Computed values

HSE06+D3(BJ) gives a 2D form of TaHfSe$_2$Te$_2$ (#12) (1 layer thick) (remark: doubtful) a N(E) within ~0.2 eV of E$_F$ of 0.390 states/eV per atom.